First-principles data

Q: What does DFT (r2SCAN) give for the (11-21) face of TbNi4Cu (P-6m2)?
A: The adsorption energy E_ads of N at the r2SCAN level is -1.30 eV, the adsorption energy E_ads of O at the r2SCAN level is -1.39 eV and the r2SCAN-calculated ΔΔE_ads(N − O) is 0.089 eV.